DFT results

C2N2H5Cl in Cmc21, two-dimensional (2D) nanosheet, 2 layers
functional: rVV10
effective mass of electrons: 5.15 m_e

iridium monoboride in P4/nmm, (100) facet, 17.1 Å film
functional: r²SCAN
D(E) averaged from about 0.2 eV below to about 0.2 eV above E_F: 0.334 states/eV per atom